Relaxed structures from a DFT study of the Ga vacancy at the Ga core of the 30° Shockley partial in GaP (F-43m)

They can include metastable forms and reference structures, such as a clean host or a free molecule. Learned potentials proposed many of the starting structures, and made any amorphous part.

The defect in the dipole's cell (Ga287P288, charge +2, net moment 1 μB), relaxed in r2SCAN:
575
Lattice="20.6184 -18.908 0.9328 19.5518 18.908 -0.8187 0 0 15.4207" pbc="T T T"
P 12.014 9.05 -0.35
Ga 27.63 9.815 -0.253
Ga 14.245 9.87 -0.262
P 14.25 12.259 -0.289
P 16.536 5.91 -0.173
Ga 25.444 6.681 -0.15
P 25.415 9.032 -0.179
P 18.735 9.052 -0.168
Ga 16.496 13.033 -0.193
Ga 23.185 12.962 -0.151
P 16.533 15.411 -0.157
Ga 16.604 3.551 -0.095
P 23.231 5.892 -0.11
Ga 18.766 6.691 -0.133
Ga 20.965 9.826 -0.149
P 20.961 12.186 -0.139
P 23.204 15.32 -0.094
Ga 18.798 16.164 -0.077
P 21.08 2.749 -0.03
Ga 23.292 3.536 -0.037
P 12.479 -0.442 0.147
P 18.986 -0.39 0.09
P 25.674 -0.407 0.136
Ga 14.634 0.401 0.067
Ga 21.203 0.393 0.09
Ga 27.859 0.416 0.107
P 16.89 -3.533 0.214
P 23.594 -3.544 0.234
Ga 19.107 -2.748 0.19
Ga 12.495 -2.807 0.281
Ga 25.821 -2.769 0.275
P 28.153 -6.692 0.4
P 30.384 -3.491 0.413
Ga 10.318 -6.062 0.454
Ga 30.387 -5.879 0.485
P 10.348 -3.747 0.455
P 8.074 -6.751 0.577
Ga 32.614 -2.631 0.619
P 32.713 -0.226 0.624
Ga 5.861 -2.796 0.679
P 5.905 -0.418 0.812
Ga 3.757 0.424 0.904
P 39.585 -0.378 0.999
Ga 37.367 0.442 0.964
P 4.07 2.77 1.14
Ga 6.339 3.535 1.213
P 6.392 5.898 1.318
Ga 33.272 3.643 1.36
P 33.222 5.983 1.473
Ga 8.645 6.652 1.502
P 9.215 -0.605 1.614
P 10.995 2.695 1.628
Ga 10.893 9.849 1.556
Ga 30.907 0.612 1.691
P 31.028 2.912 1.725
Ga 13.221 3.533 1.741
P 13.167 5.897 1.66
Ga 15.399 6.7 1.731
Ga 28.766 6.734 1.681
P 15.376 9.071 1.68
P 28.753 9.073 1.668
Ga 17.611 9.852 1.744
P 17.613 12.222 1.741
Ga 26.604 3.559 1.849
P 19.889 5.9 1.808
P 26.567 5.911 1.78
Ga 22.112 6.68 1.813
P 22.08 9.037 1.779
Ga 24.302 9.815 1.755
P 24.293 12.17 1.763
Ga 19.854 12.986 1.789
P 19.896 15.348 1.843
P 24.412 2.749 1.905
P 17.734 2.757 1.86
Ga 19.956 3.542 1.883
Ga 22.132 16.134 1.854
P 15.664 -0.393 2.047
P 22.338 -0.399 2.034
Ga 11.308 0.372 1.999
Ga 17.875 0.402 2.016
Ga 24.543 0.395 2.039
P 18.052 -16.113 2.092
Ga 20.269 -15.327 2.068
P 20.237 -3.535 2.128
Ga 15.782 -2.751 2.143
Ga 22.459 -2.758 2.143
P 28.923 -0.405 2.131
P 20.317 -12.967 2.157
Ga 15.891 -12.151 2.212
Ga 22.546 -12.191 2.172
P 15.877 -9.802 2.247
P 22.557 -9.828 2.206
Ga 18.101 -9.027 2.204
P 18.071 -6.672 2.194
P 24.776 -6.692 2.235
Ga 20.294 -5.893 2.184
P 13.576 -3.557 2.227
P 26.97 -3.548 2.238
Ga 24.791 -9.058 2.253
Ga 13.616 -5.914 2.267
Ga 27.011 -5.918 2.306
Ga 9.19 -2.894 2.306
Ga 29.207 -2.771 2.298
P 29.28 -9.874 2.396
Ga 11.426 -9.069 2.38
P 11.408 -6.723 2.403
P 31.521 -6.673 2.437
Ga 6.96 -5.97 2.517
Ga 33.754 -5.857 2.561
P 6.973 -3.618 2.556
P 33.781 -3.461 2.563
Ga 7.211 0.384 2.623
Ga 36.058 -2.733 2.721
P 2.714 -0.405 2.828
Ga 34.045 0.543 2.766
P 36.21 -0.36 2.875
Ga 0.516 0.417 2.851
P 7.507 2.702 3.13
P 34.271 2.837 3.296
Ga 32.115 6.732 3.431
Ga 9.786 3.438 3.48
P 9.78 5.829 3.461
P 12.014 9.042 3.506
Ga 29.867 3.664 3.639
P 29.887 5.988 3.602
Ga 12.017 6.66 3.562
Ga 27.638 9.828 3.613
Ga 14.248 9.851 3.593
P 14.258 12.23 3.571
P 14.36 2.746 3.712
P 16.53 5.906 3.678
P 23.236 5.897 3.748
Ga 18.761 6.691 3.721
Ga 25.449 6.688 3.711
P 25.42 9.042 3.68
P 18.733 9.055 3.68
Ga 20.965 9.83 3.704
P 20.968 12.193 3.711
Ga 16.504 12.998 3.671
Ga 23.198 12.972 3.703
P 16.548 15.365 3.718
P 21.086 2.753 3.827
P 27.714 2.783 3.797
Ga 16.595 3.543 3.763
Ga 23.296 3.541 3.825
P 23.244 15.337 3.756
Ga 18.797 16.145 3.779
P 19.017 -0.392 3.943
Ga 14.485 0.396 3.944
Ga 21.222 0.397 3.948
P 21.351 -16.131 3.988
Ga 16.955 -15.309 4.022
Ga 23.589 -15.341 4.008
Ga 19.116 -2.751 4.046
P 12.24 -0.417 4.043
P 25.644 -0.41 4.006
Ga 27.809 0.443 4.014
P 16.978 -12.953 4.124
P 23.651 -12.981 4.101
Ga 19.205 -12.175 4.09
P 19.208 -9.817 4.128
Ga 21.437 -9.041 4.13
P 21.413 -6.68 4.119
Ga 16.956 -5.896 4.124
Ga 23.644 -5.909 4.149
P 16.904 -3.54 4.068
P 23.591 -3.546 4.091
Ga 12.442 -2.77 4.142
Ga 25.821 -2.773 4.138
Ga 25.892 -12.209 4.17
P 25.916 -9.842 4.193
Ga 14.766 -9.038 4.188
P 14.74 -6.688 4.18
P 12.552 -9.839 4.275
Ga 28.158 -9.068 4.299
P 28.16 -6.688 4.256
Ga 10.263 -5.903 4.321
Ga 30.398 -5.881 4.341
P 10.223 -3.513 4.327
P 30.41 -3.486 4.27
P 8.065 -6.727 4.439
Ga 5.93 -2.799 4.528
Ga 32.683 -2.744 4.523
P 6.175 -0.43 4.622
P 32.913 -0.356 4.709
Ga 3.926 0.394 4.726
P 39.536 -0.392 4.848
Ga 37.338 0.434 4.864
P 4.098 2.754 4.987
Ga 6.356 3.522 5.054
P 6.4 5.889 5.162
Ga 33.223 3.654 5.275
P 33.219 5.984 5.343
Ga 30.981 0.635 5.447
Ga 8.648 6.648 5.351
Ga 10.892 9.842 5.411
P 10.952 2.669 5.508
P 13.155 5.876 5.519
P 15.375 9.051 5.536
P 28.757 9.054 5.529
P 31.006 2.915 5.559
Ga 13.201 3.507 5.606
P 26.567 5.91 5.643
Ga 15.393 6.682 5.586
Ga 28.775 6.708 5.562
P 22.076 9.037 5.636
Ga 17.612 9.836 5.602
Ga 24.298 9.811 5.614
P 17.62 12.202 5.604
P 24.284 12.165 5.625
Ga 19.857 12.981 5.642
P 17.738 2.759 5.712
Ga 19.959 3.544 5.739
Ga 26.605 3.562 5.728
P 19.888 5.904 5.663
Ga 22.112 6.68 5.67
P 19.902 15.345 5.695
Ga 22.137 16.138 5.696
P 15.683 -0.398 5.847
Ga 17.888 0.403 5.843
P 24.414 2.747 5.768
P 18.008 -16.123 5.941
Ga 20.242 -15.331 5.917
P 22.329 -0.401 5.902
Ga 24.531 0.392 5.918
P 20.3 -12.972 6.009
Ga 22.533 -12.189 6.026
Ga 20.291 -5.897 6.041
P 13.578 -3.563 6.05
P 20.233 -3.538 5.988
Ga 15.783 -2.756 5.984
Ga 22.454 -2.76 6
P 29 -0.397 5.952
Ga 11.182 0.361 6.048
Ga 15.891 -12.159 6.072
P 15.875 -9.81 6.107
P 22.552 -9.828 6.06
Ga 24.789 -9.057 6.109
Ga 18.098 -9.031 6.062
P 18.068 -6.675 6.054
P 24.779 -6.69 6.09
Ga 13.619 -5.92 6.109
P 26.984 -3.543 6.092
P 29.28 -9.878 6.249
Ga 11.426 -9.079 6.209
P 11.41 -6.733 6.197
Ga 27.016 -5.916 6.162
Ga 29.229 -2.772 6.159
P 31.523 -6.682 6.297
Ga 6.951 -5.981 6.39
Ga 33.769 -5.91 6.435
Ga 9.157 -2.895 6.376
P 6.947 -3.633 6.452
P 33.813 -3.535 6.458
Ga 36.075 -2.761 6.593
P 2.733 -0.398 6.618
Ga 0.524 0.412 6.665
Ga 7.081 0.4 6.673
P 36.248 -0.391 6.779
Ga 34.079 0.474 6.75
P 7.469 2.727 7.005
P 9.157 -0.602 7.057
P 34.263 2.8 7.163
Ga 9.762 3.456 7.348
P 9.771 5.838 7.319
Ga 32.109 6.735 7.307
Ga 12.012 6.658 7.418
P 12.014 9.036 7.361
P 14.271 12.198 7.441
P 16.534 5.912 7.536
P 29.905 5.923 7.475
P 25.416 9.029 7.538
P 18.73 9.055 7.543
Ga 14.254 9.828 7.454
Ga 27.634 9.805 7.472
Ga 16.512 12.984 7.535
P 14.382 2.746 7.566
Ga 16.603 3.553 7.616
Ga 29.908 3.572 7.575
P 23.233 5.891 7.606
Ga 18.763 6.693 7.579
Ga 25.448 6.678 7.577
Ga 20.96 9.828 7.562
P 20.955 12.188 7.572
Ga 23.18 12.963 7.56
P 16.565 15.349 7.588
P 23.198 15.322 7.616
Ga 18.814 16.143 7.641
P 21.085 2.75 7.686
P 27.727 2.764 7.659
Ga 23.299 3.535 7.688
P 21.343 -16.136 7.827
Ga 23.587 -15.347 7.848
P 18.989 -0.389 7.806
P 25.687 -0.41 7.849
Ga 14.632 0.4 7.778
Ga 21.207 0.393 7.814
Ga 16.935 -15.321 7.893
P 23.648 -12.986 7.946
Ga 19.201 -12.182 7.949
P 16.889 -3.535 7.926
P 23.591 -3.548 7.942
Ga 19.106 -2.748 7.903
P 12.476 -0.443 7.858
Ga 27.875 0.425 7.872
P 16.975 -12.966 7.982
Ga 25.893 -12.221 8.017
P 25.915 -9.85 8.045
P 19.206 -9.824 7.983
Ga 14.757 -9.039 8.046
Ga 21.434 -9.045 7.986
P 14.727 -6.684 8.038
P 21.413 -6.684 7.973
Ga 16.946 -5.894 7.981
Ga 23.642 -5.911 8.002
Ga 12.494 -2.809 7.993
Ga 25.818 -2.773 7.988
P 12.535 -9.824 8.138
P 28.161 -6.692 8.111
P 30.424 -3.481 8.133
Ga 28.157 -9.074 8.153
Ga 10.318 -6.066 8.171
Ga 30.4 -5.876 8.197
P 10.346 -3.751 8.169
P 8.075 -6.758 8.293
Ga 5.856 -2.796 8.389
Ga 32.719 -2.744 8.39
P 5.896 -0.418 8.519
P 32.981 -0.388 8.626
Ga 3.745 0.421 8.609
P 39.6 -0.395 8.71
Ga 37.395 0.416 8.746
P 4.063 2.767 8.847
Ga 6.335 3.531 8.921
P 6.388 5.893 9.027
Ga 33.212 3.601 9.169
P 33.223 5.944 9.199
Ga 8.641 6.645 9.212
P 9.211 -0.606 9.322
P 10.993 2.694 9.338
Ga 10.889 9.836 9.265
P 13.166 5.893 9.372
Ga 15.4 6.692 9.447
Ga 28.79 6.69 9.419
P 28.762 9.041 9.386
P 15.378 9.058 9.406
P 31.042 2.762 9.479
Ga 13.219 3.531 9.452
P 19.886 5.902 9.519
P 26.578 5.897 9.501
Ga 22.109 6.681 9.525
P 22.076 9.039 9.49
Ga 17.611 9.844 9.467
Ga 24.298 9.816 9.467
P 17.616 12.212 9.479
P 24.289 12.171 9.473
Ga 19.854 12.984 9.508
P 24.431 2.742 9.626
P 17.733 2.758 9.571
Ga 19.955 3.543 9.596
Ga 26.631 3.544 9.598
P 19.896 15.346 9.571
Ga 22.13 16.134 9.57
Ga 11.304 0.371 9.709
Ga 17.873 0.402 9.728
P 18.018 -16.132 9.797
Ga 20.247 -15.338 9.772
P 20.238 -3.536 9.837
P 15.662 -0.394 9.759
P 22.362 -0.399 9.752
P 28.997 -0.418 9.807
Ga 24.581 0.387 9.772
P 20.303 -12.978 9.864
Ga 15.886 -12.173 9.931
Ga 22.535 -12.199 9.88
P 22.549 -9.837 9.915
Ga 18.096 -9.035 9.915
P 18.069 -6.678 9.904
P 24.769 -6.701 9.942
Ga 20.293 -5.896 9.893
P 13.575 -3.56 9.938
P 26.958 -3.562 9.939
Ga 15.781 -2.753 9.854
Ga 22.461 -2.759 9.853
Ga 31.155 0.42 9.863
P 15.874 -9.82 9.958
Ga 24.784 -9.066 9.962
Ga 13.615 -5.919 9.979
Ga 27.002 -5.929 10.011
Ga 9.186 -2.894 10.016
Ga 29.187 -2.779 10.002
P 29.275 -9.883 10.106
Ga 11.43 -9.085 10.104
P 11.409 -6.735 10.119
P 31.518 -6.692 10.152
Ga 6.956 -5.968 10.227
Ga 33.77 -5.932 10.292
P 6.97 -3.616 10.265
P 33.823 -3.573 10.308
Ga 7.205 0.384 10.331
Ga 36.085 -2.773 10.462
P 2.713 -0.405 10.541
Ga 0.514 0.414 10.578
Ga 34.194 0.428 10.64
P 36.336 -0.416 10.679
P 7.504 2.702 10.838
P 34.307 2.771 11.04
Ga 9.784 3.437 11.19
P 9.778 5.827 11.172
Ga 32.131 6.689 11.169
P 12.013 9.04 11.219
P 29.915 5.914 11.335
Ga 12.015 6.659 11.274
Ga 14.249 9.842 11.321
Ga 27.638 9.827 11.314
P 14.261 12.217 11.313
P 14.358 2.746 11.423
Ga 29.954 3.563 11.414
P 16.529 5.904 11.395
Ga 18.76 6.689 11.435
Ga 25.45 6.685 11.421
P 25.42 9.039 11.387
P 18.734 9.052 11.399
Ga 20.964 9.831 11.417
P 20.969 12.193 11.427
Ga 16.499 13.008 11.408
Ga 23.197 12.974 11.414
P 27.765 2.748 11.528
P 21.088 2.751 11.536
Ga 16.593 3.542 11.475
Ga 23.3 3.538 11.534
P 23.236 5.895 11.456
P 23.245 15.338 11.47
P 16.538 15.38 11.482
Ga 18.791 16.151 11.508
P 21.341 -16.132 11.692
Ga 23.581 -15.345 11.713
P 19.02 -0.393 11.651
P 25.728 -0.404 11.73
Ga 14.482 0.396 11.654
Ga 21.227 0.394 11.655
Ga 16.957 -15.321 11.76
P 16.984 -12.963 11.839
P 23.644 -12.986 11.809
Ga 19.206 -12.178 11.804
P 19.208 -9.819 11.838
Ga 21.436 -9.041 11.84
P 21.414 -6.68 11.829
Ga 16.956 -5.9 11.833
P 16.905 -3.543 11.778
P 23.595 -3.544 11.799
Ga 19.118 -2.752 11.756
Ga 25.824 -2.767 11.845
P 12.237 -0.417 11.754
Ga 27.951 0.401 11.754
Ga 25.885 -12.217 11.878
P 25.906 -9.852 11.902
Ga 14.766 -9.049 11.899
P 14.74 -6.696 11.89
Ga 23.645 -5.908 11.858
Ga 12.441 -2.77 11.851
P 32.362 -0.382 11.87
P 12.56 -9.871 11.995
Ga 28.145 -9.084 12.009
P 28.136 -6.712 11.963
Ga 10.262 -5.903 12.029
Ga 30.365 -5.912 12.048
P 10.222 -3.513 12.035
P 30.338 -3.543 11.973
P 8.064 -6.728 12.143
Ga 32.572 -2.739 12.113
Ga 5.929 -2.796 12.239
P 6.176 -0.428 12.333
Ga 3.928 0.395 12.438
P 39.564 -0.39 12.593
Ga 37.369 0.438 12.685
P 4.095 2.757 12.694
Ga 6.354 3.523 12.763
P 6.4 5.89 12.872
Ga 33.306 3.552 13.078
P 33.252 5.921 13.073
Ga 8.649 6.651 13.061
Ga 10.893 9.853 13.121
P 10.952 2.671 13.218
P 13.155 5.879 13.231
Ga 28.774 6.715 13.244
P 28.756 9.059 13.226
Ga 13.2 3.509 13.317
P 26.571 5.903 13.345
Ga 15.392 6.684 13.304
P 22.077 9.036 13.344
P 15.376 9.055 13.26
Ga 17.612 9.84 13.319
Ga 24.298 9.812 13.319
P 17.622 12.207 13.326
P 24.286 12.166 13.333
P 17.737 2.757 13.421
P 31.093 2.819 13.36
Ga 19.957 3.542 13.445
Ga 26.62 3.549 13.426
P 19.889 5.9 13.372
Ga 22.111 6.679 13.376
Ga 19.859 12.985 13.358
P 19.904 15.347 13.414
Ga 22.139 16.139 13.411
Ga 17.886 0.401 13.549
P 24.421 2.745 13.473
Ga 20.254 -15.322 13.632
P 15.682 -0.399 13.555
P 22.34 -0.4 13.605
Ga 24.549 0.388 13.606
P 18.038 -16.103 13.67
P 20.312 -12.963 13.722
Ga 22.54 -12.184 13.737
P 20.236 -3.536 13.697
Ga 15.783 -2.756 13.693
Ga 22.459 -2.759 13.708
P 29.16 -0.366 13.734
Ga 15.896 -12.163 13.788
P 15.879 -9.811 13.818
P 22.555 -9.824 13.771
Ga 24.79 -9.054 13.819
Ga 18.101 -9.031 13.773
P 18.07 -6.674 13.764
P 24.778 -6.688 13.8
Ga 13.619 -5.92 13.816
Ga 20.293 -5.895 13.751
P 13.579 -3.563 13.758
P 26.978 -3.538 13.799
Ga 11.183 0.363 13.759
Ga 31.407 0.521 13.793
Ga 11.427 -9.079 13.91
P 11.411 -6.732 13.903
Ga 27.013 -5.911 13.869
Ga 29.211 -2.739 13.871
P 29.281 -9.876 13.959
P 31.515 -6.671 14.003
Ga 6.952 -5.978 14.094
Ga 33.742 -5.821 14.123
P 33.746 -3.418 14.112
Ga 9.158 -2.891 14.085
P 6.949 -3.63 14.159
Ga 36.006 -2.6 14.298
P 2.75 -0.398 14.339
Ga 0.547 0.415 14.393
Ga 7.084 0.403 14.386
P 36.088 -0.213 14.509
P 7.469 2.731 14.716
P 9.16 -0.6 14.769
P 34.391 2.681 14.931
P 9.773 5.844 15.029
Ga 32.118 6.746 14.99
Ga 9.764 3.46 15.059
Ga 12.015 6.668 15.128
Ga 29.906 3.65 15.213
P 29.894 5.981 15.167
P 14.382 2.746 15.276
P 27.74 2.771 15.362
P 21.357 -16.129 15.542
Ga 16.949 -15.283 15.623
Ga 23.594 -15.343 15.561
P 23.653 -12.982 15.657
P 17.001 -12.932 15.699
Ga 19.221 -12.165 15.662
Ga 25.897 -12.218 15.728
P 19.216 -9.809 15.695
Ga 21.443 -9.036 15.697
P 14.728 -6.678 15.747
P 21.418 -6.677 15.685
Ga 16.948 -5.891 15.689
Ga 23.647 -5.906 15.714
P 12.538 -9.813 15.838
P 25.916 -9.848 15.756
Ga 14.759 -9.032 15.751
Ga 28.156 -9.072 15.862
